Task: estimate the r²SCAN result for Te segregated at the Σ5 (310)[001] symmetric tilt grain boundary in fcc Ag (one solute atom per 1.07 nm²) (remark: not checked against measurements).
Answer: solute segregation energy at the fracture surface, lowest-energy site of both surfaces, relative to a substitutional site in bulk Ag (negative means attraction to the surface) -1.84 eV

Task: estimate the rev-vdW-DF2 result for the reaction AlCpI* → AlI* + (Cp)* on Al/Sc-terminated Al3Sc(111).
Answer: breaking Al-C bond distance at the TS 2.23 Å, magnitude of the TS imaginary frequency with the slab atoms held fixed 58 cm^-1 and change in forward activation energy on including zero-point energy -0.03 eV

Task: estimate the r²SCAN result for AlN (wurtzite), Sc content 33.3% of cation sites ((0001) film at -1% biaxial strain, one quasi-random Al32Sc16N48 cell, uniform polarization reversal through the layered hexagonal structure) (remark: the same calculation in r2SCAN+rVV10 missed its lab check; real films switch at far lower fields).
Answer: theoretical intrinsic coercivity from the steepest slope of the polarization-reversal path, forward 27.3 MV/cm and E_c (intrinsic, max. path slope, backward) 27.3 MV/cm

Q: What does GGA-PBEsol give for Cu (fcc) sigma-3 (112)[1-10] symmetric tilt grain boundary containing Ti (one solute atom per 0.63 nm²) (remark: only its sign in r2SCAN was checked against measurements)?
A: The Rice-Wang change in cleavage work per impurity atom (negative when embrittling), impurity left in place on cleavage is 0.33 eV.